Calculated properties

PBE run on BaPb3 [Pm-3m] finished: volume = 34 Å³ per atom